DFT results

[HSE06] HfZrO4 [Pc], Mg on Hf's site next to a vacancy of O, polar orthorhombic phase, Hf and Zr in alternate (001) planes, charge +1, spin 1/2, on the O site with 2 Hf and 1 Zr at a mean 2.11 Å, about C1 symmetry, nucleus: Zr with 7 O at 2.10 to 2.22 Å, 2.15 Å from the atom with the most spin (remark: this charge is never the stable one; the isotropic part is numerically unsure by about 3 MHz; the isotropic part lacks core polarization): isotropic hyperfine parameter a for zirconium-91 = 12.8 MHz